First-principles data

* Co₂AlSi₂(011̄1) contact to InGaAs₂(001) [zincblende (100)]: r2SCAN+rVV10 with HSE06 band edges (remark: this method failed a lab check: a barrier's change between two metals on one substrate) n-type SBH 0.05 eV, p-type SBH 0.51 eV